Calculated properties

[r2SCAN] K2Mg5In3 in No. 139: reflectance at 450 nm = 76 %, reflectance at 550 nm = 60 %, reflectance at 633 nm = 64 %, reflectance at 650 nm = 64 %
[r2SCAN] CoCu3Ga6 in No. 156: reflectance at 450 nm = 59 %, reflectance at 550 nm = 55 %, reflectance at 633 nm = 61 %, reflectance at 650 nm = 61 %
[r2SCAN+rVV10] AsTeSe4 in No. 12: reflectance at 450 nm = 54 %, reflectance at 550 nm = 51 %, reflectance at 633 nm = 46 %, reflectance at 650 nm = 45 %
[r2SCAN+rVV10] γ-MgAgSb: reflectance at 450 nm = 51 %, reflectance at 550 nm = 43 %, reflectance at 633 nm = 42 %, reflectance at 650 nm = 42 %
[r2SCAN+rVV10] Ba4GaSb4 in No. 137: reflectance at 450 nm = 31 %, reflectance at 550 nm = 31 %, reflectance at 633 nm = 30 %, reflectance at 650 nm = 30 %
[r2SCAN] LiAuSb in F-43m: reflectance at 450 nm = 14 %, reflectance at 550 nm = 43 %, reflectance at 633 nm = 76 %, reflectance at 650 nm = 78 %
[r2SCAN] WPt2Cu in No. 123: reflectance at 450 nm = 61 %, reflectance at 550 nm = 56 %, reflectance at 633 nm = 60 %, reflectance at 650 nm = 61 %
[r2SCAN] LaAuSi2 in No. 63: reflectance at 450 nm = 49 %, reflectance at 550 nm = 50 %, reflectance at 633 nm = 56 %, reflectance at 650 nm = 56 %